Simulation summary

Fe2(C2O4)(HPO4)2·2H2O in P-1
functional: r2SCAN+U+rVV10
exfoliation energy: 32.2 meV/Å²

BiRuO5 in P1
functional: r2SCAN+rVV10
exfoliation energy: 16.5 meV/Å²
exfoliation energy without the dispersion term: 3.98 meV/Å²

1T-ZrTe₂
functional: r2SCAN+rVV10
exfoliation energy: 20.6 meV/Å²
exfoliation energy without the dispersion term: 5.77 meV/Å²

TbB in Cmcm
functional: r2SCAN+D4
exfoliation energy: 104.1 meV/Å²
exfoliation energy without the dispersion term: 93.64 meV/Å²

Sr₂CuSi in R3m
functional: r2SCAN+rVV10
exfoliation energy: 53.1 meV/Å²
exfoliation energy without the dispersion term: 45.46 meV/Å²

1T-CrTe₂
functional: r2SCAN+U+rVV10
exfoliation energy: 27.9 meV/Å²
exfoliation energy without the dispersion term: 12.69 meV/Å²

Gd₂SBr₂ in R3̄m
functional: r2SCAN+rVV10
exfoliation energy: 14.5 meV/Å²

CrTiTe4 in C2/m
functional: r2SCAN+rVV10
exfoliation energy: 21.77 meV/Å²

AsTeSe2 in P1
functional: r2SCAN+D4
exfoliation energy: 11.9 meV/Å²
depth of a free layer's highest filled level below the vacuum's: 5.697 eV
net moment of a free layer: 0 μB per nm²
calculated excess of a free layer's least direct gap over its band gap: 0.00 eV
calculated excess of a free layer's band gap over the crystal's: 1.37 eV

1T-RhTe₂ in P3̄m1
functional: vdW-DF-cx
exfoliation energy: 50.9 meV/Å²

MnPt₂Se₆ in C2/m
functional: r2SCAN+rVV10
exfoliation energy: 21.0 meV/Å²

HfSe₅ in Cmcm
functional: r2SCAN+rVV10
exfoliation energy: 16.9 meV/Å²
depth of a free layer's highest filled level below the vacuum's: 5.121 eV
net moment of a free layer: 0 μB per nm²
calculated excess of a free layer's band gap over the crystal's: 0.00 eV
step in the vacuum level across a free layer: 0.00 eV